DFT results

Formula, Space group, System, Functional, Remark, eQV_zz/h for ⁶¹Ni [MHz]
cubic BN, F-43m, "Ni-for-B substitution (Ni_B), charge 0, spin 3/2, about Td symmetry, nucleus: Ni with 4 N at 1.79 Å, part of the defect and with the most spin", DD-PBE0 on HSE06 geometries, not checked against measurements, 0.00